DFT results

| compound | system | functional | remark | result |
|---|---|---|---|---|
| free-standing (001) slab of polar orthorhombic (Pca21) Hf0.5Zr0.5O2 with 6 cation layers | polar axis c, Hf and Zr in alternate planes, 1×2 cell, with 2 × (OH⁻ added on the positive face and H⁺ added on the negative face), doped with 1 Ce for Hf per 53 Å² cell, dopants in the outermost cation layer at the polarization's negative face | one-shot HSE06 on r²SCAN+rVV10 orbitals and geometries | not checked against measurements | incorporation energy per Ce dopant from fluorite-structure CeO2, with monoclinic HfO2 as by-product -0.459 eV per Ce |
| freestanding (101)-oriented tetragonal ZrO2 (P42/nmc) thin film with a thickness of 6 cation layers | 3.6 × 3.6 × 5.2 Å indexing cell, bare, 1 Zr replaced by Ce per 45 Å² cell, dopants in the second cation layer | r²SCAN+rVV10 | not checked against measurements | incorporation energy per Ce dopant from fluorite-structure CeO2, with monoclinic ZrO2 as by-product 0.340 eV per Ce; change in vacuum-level discontinuity on dopant incorporation (surface near the dopants minus remote surface) 0.01 eV |
| free-standing (100) slab of polar orthorhombic (Pca21) HfO2 with 6 cation layers | 1×2 surface supercell, polar axis c, bare, 1 Ce on the Hf sublattice per 51 Å² cell, dopants in the outermost cation layer | one-shot HSE06 on r²SCAN+rVV10 orbitals and geometries | not checked against measurements; includes a lasting rearrangement of the host | incorporation energy per Ce dopant from fluorite-structure CeO2, with monoclinic HfO2 as by-product -0.418 eV per Ce |